Simulation summary

According to r2SCAN ΔSCF on r2SCAN+rVV10 geometries, an N atom (in C7H13N2Zr; bonded to 2 C and Zr; accepting an H bond from N) of the adsorbed product of the step N-Zr(C5H5)(NMe2)2* + NH3 → N-Zr(C5H5)(NH2)(NMe2)* + HNMe2 (earlier: ZrCp(NMe2)3 binds at N-H and loses NMe2 as HNMe2) on β-Si3N4(0001) surface with 6.0 NH2 and 6.0 NH groups per nm² (adsorbed at an areal density of 0.67/nm²) (remark: its lab check passed, but had no case like this; the product may have lower forms) has a N 1s BE (vs. E_vac of the adsorbate-free surface, one-point calibration to experiment) of 401.76 eV, a N 1s core-level shift with respect to the substrate line of 1.34 eV, an initial-state part of BE(N 1s) − BE(substrate N 1s) of 1.07 eV and a N 1s core-level shift from the substrate line (final-state part only) of 0.27 eV. According to PBEsol ΔSCF on r2SCAN+rVV10 geometries, an N atom (in C8H23HfN4; bonded to 2 C and Hf; one of 2 alike) of the adsorbed product of the step O-Hf(NEtMe)3* + Me2NNH2 → O-Hf(NEtMe)2(NHNMe2)* + HNEtMe (earlier: Hf(NEtMe)4 binds at O-H and loses NEtMe as HNEtMe) on α-cristobalite SiO2(101) with 4.9 single silanols per nm² (coverage 0.61 per nm²) (remark: its lab check passed, but had no case like this; the product may have lower forms) has a N 1s BE (vs. E_vac of the adsorbate-free surface, one-point calibration to experiment) of 402.79 eV.